Computed values

Formula, Symmetry, Case, Method, Remark, Result
isolated neutral B–Zr atom pair, -, lowest unrestricted SCF solution located, scalar-relativistic LDA, unlike r2SCAN's, twice the total spin projection (2S_z) at 1.8 Å 1
"amorphous mixed oxide of indium, gallium and zinc in the atomic proportions 10:1:1", -, "In atom (bonded to 6 O; 3.27 Å from the defect) at interstitial H (charge +1; as a hydroxyl; nearest metals In at 2.6 Å, In at 2.7 Å, In at 2.7 Å, Ga at 2.9 Å and In at 3.0 Å)", LAK on r2SCAN geometries, "such values missed their lab check, which had only other elements; a learned potential made the glass", ¹¹⁵In quadrupolar coupling constant C_Q 224 MHz
TaF3(OH)⁺ → TaF3⁺ + OH (gas phase), -, -, ωB97M-V//ωB97X-D3(BJ), not checked against measurements, E_diss at 0 K 5.94 eV
"clean (010) face of orthorhombic NiSi (Pnma, shortest axis b)", -, "surface Ni atom (bonded to 4 Si, and to 2 C of the adsorbate; 0.2 Å above the adsorbate-free surface's top heavy atom) beside intact adsorbed benzene, adsorbate coverage of 0.89 per nm²", r2SCAN+rVV10, "the thin slab distorts; the surface is metastable, as it has a lower form", minimum Ni–Si bond length 2.25 angstrom; longest Ni–Si bond length 2.36 angstrom; shortest Ni–C_ads bond distance 2.10 angstrom; d_max(Ni–C) to the adsorbate 2.21 angstrom
Hf(NH)Cl4 adsorbed on Hf/N-terminated HfN(100), -, -, rev-vdW-DF2, the program warned about an electronic state, "d(Hf_ads–N_surf), shortest 2.33 angstrom; shortest bond from adsorbate Hf to surface Hf 3.21 angstrom; d(Cl_ads–Hf_surf), shortest 2.54 angstrom; d(N_ads–Hf_surf), shortest 2.07 angstrom; longest Hf-Cl bond length in the adsorbate 2.70 angstrom; length of the Hf–N bond in the adsorbed state 2.00 angstrom"
(101) surface of α-cristobalite SiO2 with a single-silanol density of 4.9 nm⁻², -, "surface O atom (bonded to Si, and to Ru of the adsorbate; 0.3 Å below the adsorbate-free surface's top heavy atom) beside the adsorbed product of the step O-H* + Ru(EtCp)(dmpd) → O-Ru(dmpd)* + EtCpH (dmpd = 2,4-dimethylpentadienyl), adsorbate coverage of 0.61 per nm²", HSE06 ΔSCF on r2SCAN+rVV10 geometries, "its lab check passed, but had no case like this; the product may have lower forms", O 1s core-electron binding energy (CEBE) from the adsorbate-free substrate's vacuum level on a scale anchored to one measured line 535.65 eV; O 1s CLS relative to the substrate component -2.30 eV
3R-molybdenum(IV) sulfide, -, In substitutional on Mo, r2SCAN+rVV10, this charge state isn't settled, minimum In–S interatomic distance in charge state 0 2.56 angstrom; In dopant offset from the lattice site at q = 0 0.02 angstrom; minimum In–S interatomic distance in charge state -1 2.54 angstrom; In dopant offset from the lattice site at q = -1 0.03 angstrom
180° domain boundary on (11-20) in wurtzite Zn0.917Ca0.083O, -, "(11-20) armchair IDB, one 240-site random-alloy cell", LDA on r2SCAN+rVV10 geometries, not checked against measurements, γ_DW 191 mJ/m²; mean barrier for uniform one-step translation of the domain wall without kinks or nuclei 124 mJ/m²
gas-phase reaction AsCl2I → AsCl2 + I, -, -, PBE0-D3(BJ), -, "As-L bond length in the reactant (L = leaving ligand, bound through I) 2.548 angstrom; total Mayer-Wiberg bond order to the leaving ligand 1.00; reciprocal of the compliance constant of the bond that breaks 153 N/m; net charge on the dissociating ligand in the undissociated reactant from Bader analysis -0.21 e; unrelaxed electronic dissociation energy 223 kJ/mol"
gas-phase reaction InMe2(vinyl) → InMe2 + vinyl, -, -, a collision-limit estimate on PBE0-D3(BJ), not checked against measurements, log10 of the upper limit to the high-pressure-limit rate constant (s⁻¹) at 200 °C -13.0; log10 of the upper limit to the high-pressure-limit rate constant (s⁻¹) at 300 °C -7.4; log10 of the upper limit to the high-pressure-limit rate constant (s⁻¹) at 400 °C -3.5
"Hf-doped InGaZnO4 (R3m, 25% of Zn sites substituted, 3.1×10²¹ cm⁻³)", -, "crystalline, separate Ga and Zn layers, periodic dopants (q = 0), undoped r2SCAN cell, w/o SOC", r2SCAN, the same calculation in HSE06 missed its lab check, electron optical mass 0.816 m_0; plasma energy E_p without background dielectric screening 3.22 eV
β-Si3N4, P63/m, "interstitial O, charge -1, spin 1/2, about Cs symmetry, nucleus: Si with 4 N at 1.74 Å, 3.06 Å from the atom with the most spin", HSE06, this charge is never the stable one, site spin magnetisation (Voronoi-cell integration) -0.001 electrons; site-projected net spin of p character (PAW sphere) -0.001 electrons
the gas-phase dissociative electron attachment e⁻ + GeH2(NMe2)2 → GeH2(NMe2) + NMe2⁻, -, -, B2GP-PLYP-D3(BJ)//ωB97X-D3(BJ), not checked against measurements, thermodynamic threshold energy at 0 K 2.57 eV
tetragonal intermetallic Hf2Ag, #139, r2SCAN-relaxed structure, r2SCAN + SOC + Boltzmann transport with a constant mean free path, the same calculation in r2SCAN missed its lab check, low-field ordinary Hall constant at 295 K for a field applied along the a direction (positive if hole-like) 6.03 ×10⁻¹⁰ m³/C; ordinary weak-field Hall coefficient at 295 K with the field along the c axis (negative for electron-like carriers) 3.06 ×10⁻¹⁰ m³/C; direction-averaged ordinary low-field Hall coefficient R_H at 295 K (negative for electrons) 5.04 ×10⁻¹⁰ m³/C
"BPSG (Si28B6P4O75 model, Si:B:P = 14:3:2)", -, "reaction P=O + NH3 → P(NH2)-OH of one molecule with one P=O bond, at a representative 1.45 Å P=O bond, attack at the P of the PO₄ unit with bonds of 1.45, 1.57, 1.57 and 1.60 Å, double-bond O linked to 1 P", r2SCAN on r2SCAN+rVV10 geometries, "barely checked against measurements; the glass is a bond-switching model; probably about 0.2 eV too low, to judge by coupled cluster on molecules", energy of the transition state with respect to the separated reactants (free molecule and glass) 1.69 eV
"fcc Cu(110) with 8.3 O atoms per nm², deposited at random and annealed", -, "mean of 2 samples, 108 Å² surface cell", r2SCAN, -, mean Cu-O bond length between added atoms and substrate 1.91 angstrom